Calculated properties

| Compound | Space group | Case | Theory | Remark | Magnetization M [μ_B/atom] |
|---|---|---|---|---|---|
| A15 V₃Ge | - | in the V₃Si lattice | DFT-PBEsol | - | 0.00 |
| Ni₃Co₄Mn | P-4m2, #115 | (100) plane strained biaxially by +1.6% | DFT-PBEsol | - | 1.37 |
| Co₃Nb₃Ge₂Si | P-62m, #189 | - | DFT (LDA) | doubtful | 0.00 |
| NiNa₅SC₂ | P4/mmm, #123 | in the Na₅NiSO₂ lattice | DFT-PBEsol | - | 0.11 |